Computed values

Task: estimate the LDA result for an orthorhombic Co3Pd(100) slab (space group Imm2) (6.4-Å-thick slab) (remark: doubtful: it includes the strain energy of another functional's geometry).
Answer: γ_surf 3.05 J/m2

Q: What does PBE give for the (11-20) surface of wurtzite InN (space group P63mc) (3.6 Å film)?
A: The γ_surf is 1.05 J/m2.

Q: What does PET-OMAD-S (machine-learned potential) give for a trigonal Ti3CN2(10-10) slab (space group P-3m1) (10.4-Å-thick slab)?
A: The γ_surf is 3.51 J/m2.

Q: What does r2SCAN give for an orthorhombic Sc2GaN3(100) slab (space group Cmc21) (10.7-Å-thick slab)?
A: The γ_surf is 1.66 J/m2.

Q: What does PET-MAD-S 1.6 (machine-learned potential) give for a (100) slab of orthorhombic Nb2C (niobium subcarbide) (space group Pnma) (16.3-Å-thick slab)?
A: The γ_surf is 3.20 J/m2.

Q: What does PET-OMat-S (machine-learned potential) give for a CuPt-ordered In2PAs(11-20) slab (space group R3m) (8.5-Å-thick slab)?
A: The γ_surf is 0.49 J/m2.

Q: What does LDA give for a trigonal InBP2(11-20) slab (space group P3m1) (7.2-Å-thick slab) (remark: doubtful: it includes the strain energy of another functional's geometry)?
A: The γ_surf is 0.27 J/m2.

Task: estimate the PBEsol result for an orthorhombic CuSn4(110) slab (space group Ccce) (5.6-Å-thick slab) (remark: doubtful: it includes the strain energy of another functional's geometry).
Answer: γ_surf 0.58 J/m2

Task: estimate the PBEsol result for the (11-20) surface of Mg3STe2 (space group P3m1) (10.9 Å film).
Answer: γ_surf 0.33 J/m2

Q: What does SevenNet-0 (machine-learned potential) give for the (100) surface of HFeSe2 (space group Pnma) (17.9 Å film)?
A: The γ_surf is 0.19 J/m2.

Task: estimate the PBE result for a (10-10) slab of hexagonal MoC (molybdenum monocarbide) (space group P63/mmc) (5.0-Å-thick slab) (remark: doubtful: it includes the strain energy of another functional's geometry).
Answer: γ_surf 2.30 J/m2

Q: What does PBEsol give for a rock salt titanium mononitride(001) slab (12.6-Å-thick slab)?
A: The γ_surf is 1.47 J/m2.

Q: What does PBE give for the (100) surface of NbMo (space group Cmmm) (6.5 Å film)?
A: The γ_surf is 3.14 J/m2.

Task: estimate the r2SCAN result for a corundum-type indium sesquioxide(0001) slab (12.3-Å-thick slab).
Answer: γ_surf 1.36 J/m2

Task: estimate the WC result for a zinc blende ZnS(110) slab (5.7-Å-thick slab) (remark: doubtful: it includes the strain energy of another functional's geometry).
Answer: γ_surf 0.55 J/m2

Task: estimate the PET-MAD-S 1.6 (machine-learned potential) result for a monoclinic TiIrSi2(010) slab (space group P21/m) (4.0-Å-thick slab).
Answer: γ_surf 1.63 J/m2